According to SevenNet-0 (machine-learned potential), As$_2$BaHfO$_8$ (C2/m) has a bulk modulus of 49 GPa.
According to HISS, Cu$_2$MgSe$_4$Si (I$\bar{4}$2m) has a bulk modulus of 65 GPa.